* NaIn3As2Se2 [P-4m2]: PET-MAD-S 1.6 (machine-learned potential) G_Hill 12.37 GPa, E_Hill 33.67 GPa, C11 74.00 GPa, C12 16.78 GPa, C13 31.01 GPa, C33 56.12 GPa
* Cu2VSeS3 [Cm]: r²SCAN (remark: doubtful: it includes the strain energy of another functional's geometry) heat of formation -0.59 eV/atom
* GaCoF6 [R-3, rhombohedral], -1.5% [0001] uniaxial strain: r²SCAN spin polarization near E_F -100 %, largest on-site spin moment 3.248 Bohr magnetons, strain energy E_s 0.794 meV atom⁻¹, uniaxial stress (tension positive) -1.441 GPa
* TiNi5 [Cmmm, orthorhombic], (001) in-plane biaxial strain of +1.5%: r²SCAN longest center-to-vertex distance in the Ti coordination polyhedron 2.532 Å, lattice strain Δd/d_0 of the (001) planes -1.849 %
* Y4Co2Sn5 [C2/m, monoclinic], ε_biax = +1% in the (010) plane, all other strains zero: r²SCAN average nearest-neighbor distance 2.764 Å, minimum first-shell distance around Y 3.048 Å, longest center-to-vertex distance in the Y coordination polyhedron 3.976 Å
* GeSi5 [P-3m1, trigonal]: GGA-PBEsol (remark: without LO-TO splitting) highest Γ-point phonon frequency 503 cm-1
* Nb2Sn2S7Se [P3m1, trigonal]: rVV10 C33 42.58 GPa, C44 11.48 GPa, isotropic Poisson ratio (VRH) 0.252
* dimorphite (As4S3) [Pnma], at 1.5 GPa: r2SCAN+D3(BJ) calculated VBM–CBM gap 1.90 eV
* OsRuRh8 [P2/m]: GGA-PBEsol calculated VBM–CBM gap 0.00 eV
* Mg2SbAs3 [Cmc21], at 1 GPa: M08-HX calculated direct band gap 3.581 eV
* La2YAg3O6 [C2/m]: mBJ calculated direct band gap 3.795 eV
* CrTi2HfC2N2 [Cm, monoclinic], Cm chemical order, 29% hetero-pairs: GGA-PBEsol V/N 9.9 Å³/atom